First-principles data

Q: What does OFR2 give for C3H5ClN2O [P2_1/c]?
A: The mean electron mass is 2.34 electron masses.

Task: estimate the HSE06 result for zircon-type scandium vanadate (ε_biax = +3% in the (001) plane).
Answer: strain normal to the (001) plane -1.823 %

Task: estimate the r²SCAN+D4 result for C4Cl6 [R-3m] (P = 4.5 GPa).
Answer: hole mass (harmonic mean over directions) 1.173 m_e

Task: estimate the PBEsol result for Al7N3Sb2As2 [P1] (same cell size and shape as Ga7N3Sb2As2).
Answer: theoretical smallest direct gap 0.927 eV

As measured, unstrained YCuO2 (delafossite, R-3m) has a = 3.533, c = 17.136 Å.
Q: What does HSE06 give for delafossite YCuO2 [R-3m] (+3% biaxial strain in the (0001) plane)?
A: The lattice constant a is 3.627 Å, the lattice constant c is 16.81 Å, the density is 4.796 g/cm³, the mean distance to the nearest neighbour is 1.944 Å, the shortest distance from Y to its first shell of neighbours is 2.313 Å and the longest distance from Y to its first shell of neighbours is 2.313 Å.

As measured, Bi2GeO5 (orthorhombic, Cmc21) has an optical gap of 3.35 eV (powder, nanostructure, from absorption edge near 370 nm, nanosheet microflowers, UV-vis diffuse reflectance).
Task: estimate the LDA result for Bi2GeO5 [Cmc21].
Answer: theoretical smallest direct gap 2.470 eV

Q: What does PBEsol give for HfTiMoPd [P4mm] (+2.4% biaxial strain in the (001) plane)?
A: The density of states within about 0.2 eV of the Fermi level is 0.694 states/eV per atom, the mean Fermi velocity is 3.653 10⁵ m/s, the energy relative to the unstrained cell is 17.13 meV/atom and the mean in-plane stress, positive in tension is 7.043 GPa.

Task: estimate the PBEsol result for Lu3InO6 [R-3].
Answer: mean electron mass 0.38 electron masses

Q: What does MACE-MPA-0 (machine-learned potential) give for UReB3 [P63/mmc] (remark: without LO-TO splitting)?
A: The top optical phonon is 868 cm⁻¹.

Task: estimate the MACE-MPA-0 (machine-learned potential) result for ErZnSn [P6_3/mmc].
Answer: volume 22.4 Å³ per atom

Q: What does PBEsol give for Fe5Co2Pt2Ni [P4mm] (ε_biax = +1.2% in the (100) plane)?
A: The theoretical band gap is 0.00 eV.

Task: estimate the LDA+U result for K2UBr6 [Fm-3m].
Answer: largest spin moment on one atom 2.103 μB